| Formula | Symmetry | System | Theory | Volume [Å³/atom] |
|---|---|---|---|---|
| ordered Hg0.5Zn0.5S0.5Te0.5 | R3m, no. 160 | +0.5% uniaxial deformation along [11-20] | PET-OMat-S (machine-learned potential) | 28.1 |